BEEF-vdW run on ordered Ba0.5Ca0.5Mg2As2 [Cmmm] finished: calculated VBM–CBM gap = 0.6 eV
PBEsol run on GePbC [I-4m2] finished: calculated VBM–CBM gap = 0.0 eV
r2SCAN+D4 run on CaAlCl6 [Fm-3m] finished: calculated VBM–CBM gap = 0.0 eV
HSE06 run on Y2ScAlO6 [C2/m] finished: calculated VBM–CBM gap = 5.9 eV
HSE06+D3(BJ) run on Pt3PdSe8 [R-3m], [11-20]–[0001] shear strain: +3.6% finished: calculated VBM–CBM gap = 0.0 eV
r2SCAN run on ordered Ga0.8Al0.2As0.2P0.8 [Imm2] finished: calculated VBM–CBM gap = 1.7 eV
HSE06 run on SnPtS4 [P-4m2], uniaxial [001] strain of +3% finished: calculated VBM–CBM gap = 2.3 eV
HISS run on ordered AgZnAl0.5Ga0.5Se3 [P1], uniaxial [010] strain of -1.5% finished: calculated VBM–CBM gap = 1.7 eV